DFT results

LaCuO2 in P63/mmc, at 300 K
functional: r²SCAN
phonon thermal conductivity (κph): 14 W/mK
isotopically pure lattice thermal conductivity: 14 W/mK
κL at 100 nm grain size: 6.1 W/mK
lattice component of thermal diffusivity: 7.2 mm²/s
isochoric heat capacity per unit volume: 1.93 MJ/(m³ K)
heat-capacity-weighted anharmonic linewidth (% of frequency): 2.6